{"formula": "cyclo[CH(SiH)CHCHCHCH]* → cyclo[CH(Si)CHCHCHCH]* + H* on Si-terminated tetragonal MoSi2(112)", "xc": "rev-vdW-DF2", "remark": "this method missed its lab check; the surface itself rearranges; the barrier may be too low, as DFT didn't follow the whole path", "activation energy (E_a) relative to the adsorbed reactant state [eV]": 0.77}
{"formula": "isolated neutral F–Os atom pair", "case": "zero of energy at infinitely separated atoms, lowest electronic state obtained", "xc": "scalar-relativistic r2SCAN", "remark": "not checked against measurements; lacks spin-orbit coupling, which matters here", "energy relative to the separated atoms at R = 0.8 Å [eV]": 169.0, "energy relative to the separated atoms at R = 0.9 Å [eV]": 98.43, "energy relative to the separated atoms at R = 1 Å [eV]": 57.52, "energy relative to the separated atoms at R = 1.1 Å [eV]": 32.57, "energy relative to the separated atoms at R = 1.2 Å [eV]": 17.17, "energy relative to the separated atoms at R = 1.3 Å [eV]": 7.860}